First-principles data

Q: What does PBEsol give for Zn4S3Te (Cm)?
A: The onset of strong absorption (10 per μm) is 2.998 eV, the reflectance at 589 nm is 24.85 %, the refractive index at 589 nm is 2.983, the extinction coefficient at 589 nm is 0.113, the refractive index at 193 nm is 1.828 and the extinction coefficient at 193 nm is 2.403.